compound & case & method & remark & valence-band maximum (VBM) energy referenced to the upper vacuum level, at a fraction 0.21 of the path from Γ to K [eV] & wavefunction weight on layer 1 from the bottom at the valence band edge E_v [%] & wavefunction weight on layer 2 from the bottom at the valence band edge E_v [%] & conduction band minimum at Γ relative to the top vacuum level [eV] & share of the CBM partial charge density in layer 1 from the bottom [%] & share of the CBM partial charge density in layer 2 from the bottom [%] \\
\hline
bilayer of GaSe-type GaInS2 (S-Ga-In-S from the bottom) in AbbA BccB stacking & sites lettered from the bottom, anions in capitals & HSE06 on r2SCAN+rVV10 geometries & not checked against measurements & -6.980 & 24 & 76 & -4.653 & 86 & 14 \\